At the RPBE ΔSCF on r2SCAN+rVV10 geometries level, a C atom (bonded to 2 C and Co, and to Cu of the surface) of intact adsorbed dicobalt hexacarbonyl tert-butylacetylene on Cu(111) (clean surface) (coverage 0.67 per nm²) (remark: not checked against measurements; partly dissociated, with a bond stretched by over 18%) shows a core-level C 1s binding-energy shift (relative to C bonded to 2 C and 2 Co in gaseous CCTBA, after adding the adsorbate-free surface's work function) of -2.29 eV.
According to r2SCAN+rVV10, the reaction Ta-O + HCl → Ta-Cl + H-O of one molecule with one Ta-O bond in Ta2O5 in the amorphous state (at one 1.93 Å bond picked as typical, with the attacked Ta bonded to 5 O, and the leaving O to 2 Ta at an angle of 135° to the bond) (remark: this method missed its lab check on reaction energies; a learned potential made the glass; other bonds change too; the search is unsure in glasses with a metal; the molecule falls apart with no barrier; the attacked bond doesn't fully break) has a ΔE_r with respect to the isolated gas molecule and the empty glass host (exothermic if < 0) of 1.22 eV.
At the LAK on r2SCAN geometries level, an O atom (bonded to 3 Ga; 1.56 Å from the defect) at an O vacancy holding two H (charge +2; as one H on metal and a hydroxyl; the missing O was bonded to 3 Ga; nearest metals Ga at 1.8 Å, Ga at 1.8 Å, Ga at 2.5 Å, Ga at 3.3 Å and Ga at 3.4 Å) in amorphous gallium zinc oxide with an atomic Ga:Zn ratio of 5:1 (remark: such values missed their lab check; a learned potential made the glass; the sign means little, as η is near 1) shows a ¹⁷O C_Q of 3.31 MHz.
According to r2SCAN+rVV10//rev-vdW-DF2, the reaction Mo(PhMe)2* → Mo(cyclo[C(CH2)CHCHCHCHCH])(PhMe)* + H* on Mo(110) precovered with 9.1 CO per nm² (1.75 nm² cell) (remark: the same calculation in rev-vdW-DF2 missed its lab check on clean surfaces' barriers) has an activation energy (E_a) relative to the adsorbed reactant state of 0.18 eV and an E_TS(covered) − E_TS(clean), both relative to the gas phase of -0.17 eV.
According to r2SCAN+rVV10 on rev-vdW-DF2 geometries, an ordered monolayer of the phosphonic acid C18H39O3P (R-PO(OH)2 → RPO3H* + ½ H2, R = octadecyl) on unmodified iridium (111) (remark: not checked against measurements; a thicker slab probably binds a little more strongly; a small difference, which magnifies errors; at one density or more, a proton has passed between the heads, so the equation gives their average form) has an incremental reaction energy per added molecule (3.93 → 4.49 nm⁻², negative if exothermic) of -1.7 eV and an incremental reaction energy per added molecule (4.49 → 5.24 nm⁻², negative if exothermic) of -2.8 eV.
According to r2SCAN+rVV10 on rescaled rev-vdW-DF2 geometries, substitutional Br at a lattice site 5.2 Å below the ferromagnetic Ni(100) surface (remark: the same calculation in rev-vdW-DF2 missed its lab check on pure metals) has a substitutional defect formation energy E_f (Br source: gaseous HBr − ½ H2, Ni sink: ferromagnetic solid Ni) of 3.12 eV.
At the HSE06 ΔSCF on r2SCAN+rVV10 geometries level, a surface O atom (bonded to 3 La, and to Si of the adsorbate; 0.2 Å below the adsorbate-free surface's top heavy atom) beside the adsorbed product of the step O-H* + Si2Cl6 → O-Si(SiCl3)Cl2* + HCl (SiCl3 = trichlorosilyl) on hydroxylated hexagonal La2O3(0001) (10.0 OH/nm²) (coverage 0.83 per nm²) (remark: its lab check passed, but had no case like this; one of several forms of this termination; the surface is metastable, as it has a lower form; the substrate's O line converged slowly; the product may have lower forms; a little less sure, as it converged slowly) shows a binding energy offset of the oxygen 1s photoemission peak from the substrate's own peak of 1.94 eV.
At the PBEsol on r2SCAN geometries level, La migration by the vacancy mechanism in RuAl (space group Pm-3m) (on Al's site, paired with a vacancy of Al, rich limits set by the pure elements or spontaneous vacancies, ignoring other compounds) (remark: the same calculation in r2SCAN missed its lab check; a structure wasn't relaxed in its final electronic state; an upper bound; the vacancy wasn't relaxed in its final electronic state; diffusion in real samples may be far faster) shows a Q with thermal equilibrium vacancies (Ru-rich limit) of 5.38 eV and a Q with thermal equilibrium vacancies (Al-rich limit) of 6.63 eV.
According to transition-state theory on HSE06-D3(BJ) on r2SCAN+rVV10 geometries, one Ar atom on free-standing graphene with a trivacancy (remark: not checked against measurements; assumes that the spin changes freely; rough, by a factor of ten or more; no tunnelling) has a log10 of the through-sheet barrier-crossing rate (s⁻¹ per pore, from the gas phase at 1 bar, 25 °C) of -73.5 and a log10 of the through-sheet barrier-crossing rate (s⁻¹ per pore, from the gas phase at 1 bar, 400 °C) of -29.4.
At the rev-vdW-DF2 level, SiH3N(CH3)2(ads) → N(CH3)2(ads) + SiH3(ads) on CoSi2(111) (Si termination, Co precoverage 5.4 nm⁻²) (1.12 nm² cell) (remark: this method missed its lab check on clean surfaces' barriers; an adsorbed state may be short-lived; it may split as it lands) shows an activation energy (E_a) relative to the adsorbed reactant state of 1.40 eV.
At the rev-vdW-DF2 level, the band of the antisymmetric C-H stretch of CH3 bonded to C (the higher in wavenumber of 2 such; one mode per cell) at the reacting site after the step O-MoCl4* + BEt3 → O-MoEtCl3* + BEt2Cl (earlier: MoCl5 binds at O-H and loses Cl as HCl) on α-cristobalite SiO2(101) surface with 4.9 single silanol groups per nm² (1.6 nm² cell) (remark: the product may have lower forms) shows an average bond length for the stretching mode of 1.103 angstrom.
According to PBEsol, zinc blende ZnS with Mg on 8.33% of the cation sites (stress-free, one quasi-random Zn44Mg4S48 cell) (remark: not checked against measurements) has a relative energy with respect to the wurtzite phase of -4.0 meV per formula unit.
At the ωB97M-V/SMD//B3LYP-D4 level, the breaking of the Si–O bond by an aqueous H2PO4⁻ ion in a Si(NH2)2(OH)-OSiH3 cluster representing silicon oxynitride (3 further explicit waters, etchant at 1 mol/L, associative path) (remark: this method missed its lab check) shows an electronic energy ΔE of the prereaction complex referenced to the free reactants of -54.3 kJ/mol, an E_elec rel. to isolated reactants (TS1, Si-O formation/H transfer) of -40.6 kJ/mol, an E_elec rel. to isolated reactants (INT, adduct) of -109.5 kJ/mol, an E_elec(TS2, Si–O breaking and H transfer) − E_elec(separated reactants) of -37.3 kJ/mol and an electronic energy of the post-reaction complex with respect to the separated reactants of -45.4 kJ/mol.
According to DD-PBE0 on HSE06 geometries, a Sc–W defect pair (Sc_Hf–W_Hf) in HfZrO4 (space group Pc, no. 7) (polar orthorhombic phase, Hf and Zr in alternate (001) planes, charge 0, spin 1/2, about C1 symmetry, nucleus: W with 7 O at 1.94 to 2.23 Å, part of the defect and with the most spin) (remark: transition-metal guests' couplings missed their lab check; much of the isotropic part may be the PAW potential's error; the PAW potential made test molecules' isotropic parts too large; the orbital term is left out, and may be large; the isotropic part lacks core polarization) has a ¹⁸³W isotropic hyperfine coupling constant of -194 MHz.
According to harmonic transition-state theory on r2SCAN+rVV10//rev-vdW-DF2, the reaction Cu(dmap)* + H* → Cu* + Hdmap* on Al/Cu-terminated θ-CuAl2(101) (Hdmap: 1-dimethylamino-2-propanol, dmap: 1-dimethylamino-2-propoxide) (remark: the same calculation in rev-vdW-DF2 missed its lab check on barriers; the surface itself rearranges; only an estimate, as no saddle converged) has a log10 of the forward rate constant in site⁻¹ s⁻¹ at 200 °C and unit coverages of -3.7, a log10 of the forward rate constant in site⁻¹ s⁻¹ at 300 °C and unit coverages of -0.6, a log10 of the forward rate constant in site⁻¹ s⁻¹ at 400 °C and unit coverages of 1.5 and a common logarithm of the rate constant of the back reaction in s⁻¹ per site, at 300 °C and unit coverages of 8.9.
At the r2SCAN ΔSCF on HSE06 geometries level, a Hf atom (bonded to 6 O at 2.04 to 2.22 Å; 5.2 Å from the defect's centre; at the interface) at an O vacancy with added N (charge +4; spin moment 1 μB; at the interface) in a stack of bilayer of a-HfO2 on top of a-InGa3Zn2O8 (remark: atoms' shifts narrowly missed their lab check; one small model of the interface; the mean of any spin-split line; includes a wider rearrangement of the stack; atoms move off their sites; the frozen core made Hf's shifts 21% too large in test molecules) shows a Hf 4f chemical shift relative to the same atom in the absence of the defect of 0.88 eV.
At the r2SCAN+rVV10 level, cerium-doped HfO2 in the polar Pca2_1 phase, Ce on 12.5% of cation sites ((001) film at +2% biaxial strain, one quasi-random Hf28Ce4O64 cell, uniform polarization reversal with oxygen crossing the cation planes, through Pbcm) (remark: not checked against measurements) shows a ΔE_sw (switching barrier) of 166.5 meV per formula unit, a total energy change on polarization reversal with the dopant configuration frozen of -0.3 meV per formula unit and a half the switched polarization along c of 73.5 μC/cm².
At the RPBE//r2SCAN+rVV10 level, the removal of one surface atom as HfF4(g) on HfN(100) + 29.4 F/nm² (adsorbed on the bare surface) (0.81 nm² cell) (remark: not checked against measurements; a rebuilt layer, which a real surface needn't reach; an upper bound; the slab may be too thin) shows a removal energy of the most easily removed site found, with surface species providing any ligands of -0.19 eV.
At the HSE06 level, a Be substitutional on Sb in orthorhombic Sb2Se3 (on the 4c site with 6 Se neighbours at a mean 2.95 Å) (remark: not checked against measurements) shows an E(+1/-1) - E_VBM of 0.58 eV and an E_CBM - E(+1/-1) of 0.86 eV.
At the r2SCAN+rVV10 level, the etch step H2O2(g) → H2O (near the surface, with no covalent bond to it) + O (on the site's own Si and its neighbour Si), with the surface's Si-Si (the named bond) parted (the first reaction of H2O2 near the Si-Si chain bond of (*Si)(*SiH)Si(OH)2; once the site has reacted with 1 H2O) on Si(110), with one H on each top Si atom (1.25 nm² cell) shows a ZPE(TS) − ZPE(adsorbed reactant) of -0.07 eV, a ZPE correction to E_TS (referenced to the separated reactants) of 0.01 eV, a ΔZPE for reactant adsorption of 0.08 eV and a ΔE_ZPE for forming the product from the separated reactants of 0.04 eV.
At the ωB97M-V//r2SCAN+rVV10 level, the reaction Zr(CH3COO)* + F* + CH3COOH(g) → Zr(CH3COO)2* + HF(g) at the added Zr atom (originally bonded to 6 F) on β-ZrF4(100) with one added ZrF4 unit (1.54 nm² cell) (remark: not checked against measurements) shows a ligand-uptake reaction energy of -0.38 eV.
At the B3LYP-D4/C-PCM level, the intermediate in the aqueous cleavage of the Ge-O bond of Ge(OH)3-OH by HF with H3O⁺ (3 further explicit waters, etchant at 1 mol/L, its parts already together, associative path; at this point: adduct) shows an internuclear distance of the scissile Ge–O bond to the leaving group of 1.989 angstrom, a Ge–F distance to the incoming group of 1.842 angstrom and an angle between the newly formed bond and the leaving-group bond of 180 degrees.
At the r2SCAN+rVV10 on r2SCAN geometries level, the recoil ejection of H2O from the surface of hydroxylated monoclinic HfO2(001), with 7.6 bridging OH per nm², then modified (added HCl: 5.7 per nm²) (kick along the outward normal to the group H2O as a whole, which has 1 O-Hf bond to the surface and whose O lies 1.14 Å below the highest atom, 1.06 nm² cell at 0 K) (remark: not checked against measurements) shows a rigid separation energy of neutral H2O from the surface (no atoms relaxed) of 2.18 eV.
At the rev-vdW-DF2//r2SCAN+rVV10 level, adsorbed MoF6 on clean MgO(100) (coverage 0.71 per nm², intact) (remark: not checked against measurements; a bond of the surface opens) shows a binding energy to the surface (negative if bound) of -1.86 eV.
At the transition-state theory with Eckart tunneling on PBE0-D3(BJ)//ωB97X-D3(BJ) level, the gas-phase reaction AlH(CH3)2 + H2 → AlH2(CH3) + CH4 (remark: the same calculation in ωB97M-V missed its lab check on rates) shows a log₁₀ of the rate coefficient in cm³ molecule⁻¹ s⁻¹ at 100 °C in the high-pressure limit of -25.0, a log₁₀ of the rate coefficient in cm³ molecule⁻¹ s⁻¹ at 200 °C in the high-pressure limit of -22.4, a log₁₀ of the rate coefficient in cm³ molecule⁻¹ s⁻¹ at 300 °C in the high-pressure limit of -20.6 and a log₁₀ of the rate coefficient in cm³ molecule⁻¹ s⁻¹ at 400 °C in the high-pressure limit of -19.3.
According to r2SCAN, an O atom (bonded to 1 In and 2 Ga; 2.43 Å from the defect) at an O vacancy holding two H (charge +2; as one H on metal and a hydroxyl; the missing O was bonded to 2 Ga and 1 Zn; nearest metals Ga at 1.9 Å, Ga at 2.2 Å, Zn at 2.6 Å, Ga at 3.0 Å and Ga at 3.6 Å) in amorphous In-Ga-Zn oxide (In:Ga:Zn = 1:4:1) (remark: not checked against measurements; a learned potential made the glass; without the cell's charged background, about 0.2 eV higher per unit of positive charge; with the core hole its sign may differ) has an O 1s binding energy shift in the initial-state approximation, relative to the O mean in the pristine film of 0.52 eV and a ΔE_B(O 1s, initial state) with respect to the same site in the defect-free cell of 0.62 eV.
According to r2SCAN, an O atom (bonded to 1 In and 2 Ga; 2.30 Å from the defect) at interstitial H (charge +1; as a hydroxyl; nearest metals Ga at 2.4 Å, In at 2.5 Å, Ga at 2.5 Å, Ga at 2.8 Å and Ga at 3.0 Å) in amorphous In-Ga-Zn oxide (In:Ga:Zn = 2:3:1) (remark: such values missed their lab check; a learned potential made the glass; includes a lasting rearrangement of the glass) has a ¹⁷O C_Q of 5.37 MHz and a quadrupolar asymmetry parameter η_Q of 0.35.
At the r2SCAN level, interstitial Si in InAlP2 (space group P-4m2) shows a Q_Bader(Si), q = +3 of 1.42 e, a Q_Bader(Si), q = +2 of 0.88 e, a Q_Bader(Si), q = 0 of 0.68 e, a Q_Bader(Si), q = -1 of 0.66 e and a Q_Bader(Si), q = -2 of 0.56 e.
At the HSE06 level, a B substitutional on Se in MgZnSe2 (space group P-4m2, no. 115) (an ordered alloy) (remark: this charge state isn't settled) shows a shortest B–Se separation, defect charge +3 of 2.08 angstrom, an off-center displacement of B (charge state +3) of 2.35 angstrom, a shortest B–Zn separation, defect charge 0 of 2.08 angstrom, an off-center displacement of B (charge state 0) of 0.40 angstrom, a shortest B–Zn separation, defect charge -2 of 2.02 angstrom and an off-center displacement of B (charge state -2) of 0.06 angstrom.
At the HSE06 ΔSCF on r2SCAN geometries level, a Zn atom (neighbours O at 1.97, 2.02, 2.05, 2.14 and 2.16 Å; nearest metal In at 2.84 Å) in amorphous oxide with a metal composition of In:Ga:Zn = 3:2:1 (defect-free, quenched sample 4) (remark: not checked against measurements; a learned potential made the glass) shows a ΔBE(Zn 2p) relative to the Zn mean in the defect-free film of -0.04 eV.
At the r2SCAN on r2SCAN+rVV10 geometries level, a free-standing (111) film of 6 cation layers cut from polar orthorhombic (Pca21) Hf0.5Zr0.5O2 (polar axis c, Hf and Zr in alternate planes, with 1 × (OH⁻ added on the positive face and H⁺ added on the negative face), doped with 1 Si for Hf per 45 Å² cell, dopants in the outermost cation layer at the polarization's positive face) (remark: not checked against measurements) shows an energy of solution of silicon from α-cristobalite, releasing monoclinic HfO2 of 0.869 eV per Si.
At the PW6B95-D3(BJ)//ωB97X-D3(BJ) level, the product complex of the gas-phase silylation Rh(EtCp)(cod) + SiH4 → Rh(SiH3)(cod) + EtCpH (singlet; EtCpH: 1-ethylcyclopentadiene, cod: 1,5-cyclooctadiene) (remark: not checked against measurements) shows an enthalpy relative to the separated reactants at 298 K of 34.8 kJ/mol.